| crystal | symmetry | system | theory | remark | result |
|---|---|---|---|---|---|
| Pd₇Ni | #225 | silver substitutional on nickel, 1 in every 4 substituted | r2SCAN | - | density of states N(E) averaged over approximately E_F ± 0.4 eV 1.195 states/eV per atom; spin polarization ratio near the Fermi energy -43.58 %; largest atomic spin magnetic moment 1.111 μ_B |
| Zr3Nb2MoN6 | P-6m2 | W substituting for Nb, 1 in 8 | HISS | - | density of states N(E) averaged over approximately E_F ± 0.4 eV 0.297 states/eV per atom |
| Ba5Ga2Al3Sn | P-6m2 | Cu substituting for Ga, 1 in 6 | PBEsol | - | density of states N(E) averaged over approximately E_F ± 0.4 eV 0.490 states/eV per atom |
| CsK₃Mg₂Pb₂ | #6 | - | PBEsol | - | density of states N(E) averaged over approximately E_F ± 0.4 eV 0.492 states/eV per atom; shear modulus (VRH average) 6.55 GPa; E_Hill 16.68 GPa; VRH Poisson's ratio 0.274 |
| WP2 | Cmc21 | Ge substituting for W, 1 in 12 | r2SCAN+SOC | - | density of states N(E) averaged over approximately E_F ± 0.4 eV 0.241 states/eV per atom |
| AuAl | I4/mcm | Ni substituting for Al, 1 in 16 | optPBE-vdW | - | density of states N(E) averaged over approximately E_F ± 0.4 eV 0.325 states/eV per atom |
| TiMn3Ir2Al2 | P-4m2 | Mo substituting for Mn (14-fold site), 1 in 12 | PBEsol | doubtful | density of states N(E) averaged over approximately E_F ± 0.4 eV 0.611 states/eV per atom; spin polarization ratio near the Fermi energy 69.15 %; total spin magnetic moment of the cell 3.304 μ_B; largest atomic spin magnetic moment 2.812 μ_B |
| NiPdAuZn3 | I4/mmm | - | HSE06 | - | density of states N(E) averaged over approximately E_F ± 0.4 eV 0.255 states/eV per atom; shear modulus (VRH average) 55.44 GPa; E_Hill 146.9 GPa; VRH Poisson's ratio 0.325; aggregate compressional wave velocity V_P 4.397 km/s; polycrystalline transverse sound velocity 2.238 km/s |